Calculated properties

[r2SCAN meta-GGA] CsTl(SO4)2 in R-3, #148: n(Cs 5p) per atom summed over filled states = 6.0, VBM-referenced center of mass of the occupied Cs 5p partial DOS = -5.15 eV, n(Tl 6s) per atom summed over filled states = 0.7, VBM-referenced center of mass of the occupied Tl 6s partial DOS = -6.42 eV, n(Tl 6p) per atom summed over filled states = 0.7, VBM-referenced center of mass of the occupied Tl 6p partial DOS = -5.39 eV
[r2SCAN meta-GGA] matlockite (PbClF) in P4/nmm: n(Pb 6s) per atom summed over filled states = 1.9, VBM-referenced center of mass of the occupied Pb 6s partial DOS = -5.15 eV, n(Pb 6p) per atom summed over filled states = 0.8, VBM-referenced center of mass of the occupied Pb 6p partial DOS = -2.92 eV, n(Cl 3p) per atom summed over filled states = 5.5, VBM-referenced center of mass of the occupied Cl 3p partial DOS = -1.20 eV
[r2SCAN meta-GGA] Ca2Mg3Ir in P63/mmc, #194: n(Ir 5d) per atom summed over filled states = 8.8, DOS-weighted average of E − EF over occupied Ir 5d states = -1.86 eV
[r2SCAN meta-GGA] LaIr3B2 in P6/mmm: n(La 5d) per atom summed over filled states = 2.2, DOS-weighted average of E − EF over occupied La 5d states = -3.61 eV, n(La 4f) per atom summed over filled states = 0.3, DOS-weighted average of E − EF over occupied La 4f states = -2.44 eV, n(Ir 5d) per atom summed over filled states = 7.8, DOS-weighted average of E − EF over occupied Ir 5d states = -3.66 eV